Simulation summary

## SbB2P3 (No. 63)
rev-vdW-DF2 results
density of states N(E) averaged over approximately EF ± 0.4 eV: 0.315 states/eV per atom

## ordered NiSi0.25Ge0.75 (No. 31)
DFT-r2SCAN results
density of states N(E) averaged over approximately EF ± 0.4 eV: 0.294 states/eV per atom

## VNbN2 (No. 25)
DFT-PBEsol results
density of states N(E) averaged over approximately EF ± 0.4 eV: 0.189 states/eV per atom

## Nb2TaTi3C6 (No. 174), at the lattice parameters of V3TaNb2C6
DFT (LDA) results
density of states N(E) averaged over approximately EF ± 0.4 eV: 0.669 states/eV per atom

## CuPb2Tl2O6 (No. 139), at p = 5 GPa
DFT-PBE results
density of states N(E) averaged over approximately EF ± 0.4 eV: 0.115 states/eV per atom

## NbZr3N4 (No. 74)
DFT-r2SCAN results
density of states N(E) averaged over approximately EF ± 0.4 eV: 0.389 states/eV per atom
total-energy difference E − E(ordered P4/mmm): 0.708 meV per atom

## CrLaTeO6 (No. 162)
DFT-r2SCAN results
density of states N(E) averaged over approximately EF ± 0.4 eV: 0.288 states/eV per atom
spin polarization near the Fermi level: 59.40 %
maximum local spin moment: 2.387 Bohr magnetons
total-energy difference E − E(ordered P-31c): 279.4 meV per atom

## Co9TiTa2 (No. 164), uniaxial strain ε = +1.2% along [0001]
vdW-DF-cx results
density of states N(E) averaged over approximately EF ± 0.4 eV: 1.238 states/eV per atom